DFT results

[r2SCAN+rVV10] adsorbate-free Ir (111) facet, Cl atom (bonded to 3 Ir of the surface; one of 2 alike) of reacted SOCl2 (split into OS (on Ir) and 2 × Cl (on Ir)), coverage 0.98 per nm² (remark: other products may be lower): length of the shortest bond from chlorine to surface iridium = 2.48 Å, longest adsorbate–surface Cl–Ir bond = 2.53 Å, Δz above the uppermost heavy atom of the adsorbate-free surface = 1.9 Å